| formula | symmetry | case | functional | remark | result |
|---|---|---|---|---|---|
| Cu/1T-PtS2 monolayer (single adatom) | - | - | r2SCAN+rVV10 | this method missed its lab check on barriers; may depend on the cell and k-mesh | Ea for hopping along the fast-diffusion direction 0.260 eV |
| cubic copper (Cu) | Fm-3m, No. 225 | substitutional-interstitial V-C pair (V on the Cu site), supercell with 108 lattice sites | PBEsol on rescaled r2SCAN geometries | not checked against measurements | E_bind for the most energetically favourable geometry found (positive if bound) 1.157 eV |
| adsorbate-free amorphous HfO2 | - | reaction HfCl4 → HfCl3* + Cl* (dissociative adsorption), simulation box cross-sectional area: 1.19 nm2 | RPBE//r2SCAN+rVV10 | not checked against measurements; includes a rearrangement of the surface; one patch of a glass that a learned potential made | binding energy of the reactant to the surface (negative if bound) -1.51 eV |
| monoclinic zirconia | P21/c, No. 14 | pair made of a substitutional yttrium impurity at the zirconium site and a substitutional yttrium impurity at the zirconium site, charge -1, spin 1/2, about C1 symmetry, nucleus: O with 2 Zr at 2.02 to 2.05 Å and 1 Y at 2.28 Å, 2.81 Å from the atom with the most spin | PBEsol on HSE06 geometries | this charge is never the stable one | ¹⁷O isotropic hyperfine coupling constant -2.52 MHz; A_dip(¹⁷O) (A∥ = A_iso + 2A_dip) -8.59 MHz; ¹⁷O quadrupole coupling constant 1.31 MHz; atomic spin population (Voronoi partitioning) 0.055 electrons |
| CaF2 | Fm-3m | Pb on Ca's site | r2SCAN with HSE06 band edges | spin-orbit coupling matters here, and is left out; an unsure finite-size correction; the host's gap may be too narrow | (3-/2-) charge transition level above the VBM 8.66 eV; (3-/2-) charge transition level below the CBM 0.79 eV |
| In2O3:Sb (Ia-3, [Sb] = 4.8×10²⁰ cm⁻³, 1.56% of In sites) | - | neutral impurity under periodic boundary conditions, site surrounded by 6 O, cell held at the undoped r2SCAN lattice, without spin-orbit coupling | LAK on r2SCAN geometries | not checked against measurements | Fermi energy measured from the bottom of the conduction band in the dopant-free host with as many added electrons and a uniform neutralizing background 1.174 eV |
| H-covered GaN(0001), with one Sc atom in the nearest like top site that isn't bonded to the site | - | reaction H* + H* → H2(g) (recombinative desorption) at two neighbouring top atoms (Ga-H and Ga-H), H on three top atoms in four, 1.05 nm² cell | HSE06-D3(BJ)//r2SCAN+rVV10 | r2SCAN+rVV10 missed its lab check on barriers; the saddle may be that of another motion | activation energy from an intermediate 3.25 eV; reverse barrier relative to an intermediate state 0.11 eV |
| reaction AlH(iPr-amd)* → AlH* + iPr-amd* on Al-terminated NiAl(100) | - | iPr-amd: N,N'-diisopropylacetamidinate | optB88-vdW//rev-vdW-DF2 | this method puts whole depositions too far uphill | reaction energy E_rxn, non-interacting separate adsorbates -0.31 eV |
| Pd2Si | P-62m | interstitial Ru | optB86b-vdW on r2SCAN geometries | not checked against measurements; it pushes an atom of Pd off its site | solution energy of Ru relative to bulk Ru 1.12 eV |
| amorphous SiO2 with a surface OH density of 4.1 nm⁻² | - | reaction (O)2ZrCl2* + H2O → (O)2ZrCl(OH)* + HCl (co-reactant's ligand exchange; following O-H* + ZrCl4 → O-ZrCl3* + HCl and then O-H* + O-ZrCl3* → (O)2ZrCl2* + HCl; the grafted Zr is bonded to two O and one OH of the surface), simulation box cross-sectional area: 1.45 nm2 | r2SCAN+rVV10 | one patch of a glass that a learned potential made; so low a frequency is only rough | transition-state ν_imag (lower bound) 140 cm-1 |
| BaTiO3 (perovskite, 8 f.u. cell, 1 Y in place of Ba, 1 Al in place of Ti) | - | solid solution modeled by a single SQS, zero applied stress, Cm space group, a ≤ b ≤ c in pseudocubic notation | r2SCAN+rVV10 | not checked against measurements | a 3.947 Å; unit-cell dimension b 3.947 Å; unit cell parameter c 4.012 Å; formula-unit volume 62.50 Å3; mean bridging-anion bond angle between neighbouring octahedra 173.3 °; largest absolute difference between a cell angle and 90° 0.2 ° |
| 4H-SiC | P63mc | B on C's site, 4H polytype, charge 0, nearly C3v symmetry | DFT (r2SCAN) | - | B–Si separation averaged over 4 neighbours of the defect's boron atom (96-site supercell, single-k-point sampling) 1.941 Å; net integrated spin magnetization 1 Bohr magnetons |
| Ni_W–H_ad defect pair in a free-standing trigonal-prismatic (2H) WS2 monolayer | - | - | r2SCAN+rVV10 | not checked against measurements | pair binding energy for neutral pair from neutral constituents (energy released on pairing) 2.30 eV |
| InGaAs2 | - | As primary knock-on atom (PKA), CuAu-type ordered zinc blende, 2 Ga + 2 In nearest neighbours, 144-atom supercell, 0 K, PKA along [-1 0.25 0.08], 41° from the nearest bond, impact parameter 1.6 Å to the Ga atom 1.9 Å ahead along the path, single trajectory at E_PKA = 17.2 eV | RPBE on r2SCAN geometries | not checked against measurements | excess energy of the relaxed damaged cell over the undamaged cell 4.81 eV |
| H interstitial in amorphous In-W-O (In:W = 5:1) | - | site average | HISS | a learned potential made the glass; not checked against measurements | energy of a hydroxyl group with two neighbouring trapped electrons, referenced to the hydride (net charge -1) -0.70 eV |
| zinc-blende SiGe | F-43m | Ag on Si's site, an ordered alloy, charge +1, spin 1, about Cs symmetry, nucleus: Ge with 3 Si at 2.38 to 2.39 Å and 1 Ag at 2.52 Å, with the most spin | PBEsol on HSE06 geometries | - | atomic spin population (Voronoi partitioning) 0.213 electrons |